HSE06 hybrid DFT predicts that the (112̄0) face of InGaAl₃Sb₅ (space group R3m) (4.4 Å thick film) has a computed Eg (direct) of 2.030 eV.